[r²SCAN-L] HfZrTaSe6, two-dimensional crystal: E_vac − E_F = 4.9 eV
[DFT-HSE06] orthorhombic YMoN3 [Ama2]: V/N = 14 Å³/atom
[DFT-PBEsol] B8 AlP, carbon dopant on a phosphorus site, 1 in 18: electronic density of states near the Fermi level (within about 0.4 eV) = 0.255 states/eV per atom
[DFT-PBEsol] rhombohedral InGa4Al2P7 [R3m], neutral indium on the phosphorus site (site 3 of 7), 42-atom cell, from the pure elements (remark: doubtful: it relaxed to a cell whose proportions differ from the given one's by over 8%): formation energy E_f = 3.8 eV
[MVS] (110) cubic CaLaInGa surface [F-43m], 10.7 Å film: E_vac − E_F = 3.1 eV
[HISS] (001) tetragonal Zr4TaN4 surface [I4/m], 4.6 Å film (remark: doubtful: it includes the strain energy of another functional's geometry): specific surface energy = 1.8 J m⁻²
[MS1] La8As5S3 [R-3m]: formation energy = -1.9 eV per atom
[HISS] monoclinic CaTiF5 [C2/c], chlorine dopant on a fluorine site (site 1 of 3), 1 in 20: calculated HOMO-LUMO energy gap ΔE_HL = 4.750 eV, net spin magnetisation per cell = 4 Bohr magnetons, maximum local spin moment = 0.766 Bohr magnetons